Computed values

According to HSE06@PBE, the (11-20) PbCdS2 surface in R-3m (film thickness 8.0 Å) has a computed min. direct gap of 2.382 eV.
At the HSE06@PBE level, the (010) AlBN2 surface in Cm (film thickness 4.0 Å) shows a computed min. direct gap of 2.537 eV.